crystal, space group, theory, remark, ΔEf [eV/atom], experiment
rhombohedral Cr2HfVN4, "R3m, #160", DFT-HSE06, doubtful: it includes the strain energy of another functional's geometry, -1.08, -
orthorhombic mercury selenide (HgSe), "Pnma, #62", rev-vdW-DF2, -, -0.10, "HgSe (F-43m): formation enthalpy -10.35 kcal/mol, or -0.2244 eV/atom (298 K)"
YTaN2O, Pnma, DFT-r2SCAN, -, -2.20, -
CoNiCu6, P3m1, DFT-r2SCAN, -, 0.05, -
cubic K2NaGaH6, "Fm-3m, #225", SG4, -, -0.10, -
tetragonal CaPd4Bi2, "P4_2/mnm, #136", MACE-MPA-0 (machine-learned potential), -, -0.43, -
tetragonal TiAg4, "I4/m, #87", DFT-HSE06, doubtful: it includes the strain energy of another functional's geometry, 0.11, -
orthorhombic Co4W2Si3Ge, "Amm2, #38", r2SCAN+rVV10, -, 0.04, -